DFT results

PBE run on tetragonal CdRaSbP in #129 finished: heat of formation = -0.56 eV/atom